Simulation summary

formula & case & functional & remark & log10(reaction probability per collision from the gas) at 300 °C, site blocking by the layer ignored \\
\hline
the reaction CH3CH2OH* → CH3CHOH* + H* on Mo(110) precovered with 1.7 PhEt per nm² & 1.75 nm² cell, PhEt: ethylbenzene & harmonic transition-state theory on RPBE//rev-vdW-DF2 & the search may have missed a lower arrangement of the layer; any barrier to entering the layer is left out & -14.6 \\
step Ru(acac)3* → Ru(CH$_{3}$C(O)CHC(CH$_{2}$)O)(acac)2* + H* on the (0001) face of ruthenium precovered by 3.1 C$_{2}$H$_{5}$ adsorbates per nm² & 1.59 nm² cell, acac: acetylacetonate & harmonic transition-state theory on optB88-vdW//rev-vdW-DF2 & the same calculation in rev-vdW-DF2 missed its lab check on clean surfaces' barriers; any barrier to entering the layer is left out; may be too fast, as any rise to the separated fragments isn't counted & 0.0 \\